Calculated properties

compound & symmetry & method & modulus of rigidity (G) [GPa] & tensile modulus [GPa] \\
\hline
Cu4Hg8Ga3TaS16 & I-4 & r2SCAN & 20 & 55 \\
Sr3Si2As4 & C2/c & r2SCAN & 32 & 78 \\
Zn3Ga2Ge3N8 & P-4 & r2SCAN & 106 & 267 \\
BaZn(SeO3)2 & P21/c & r2SCAN & 15 & 40 \\
Sc2CoZn & P4/mmm & r2SCAN & 53 & 132 \\
antiperovskite Mn3CuN & Pm-3m & r2SCAN & 99 & 237 \\
GdMg2Ir & Cmcm & r2SCAN & 34 & 88 \\
BaCu2S2 & Pnma & r2SCAN+rVV10 & 38 & 98 \\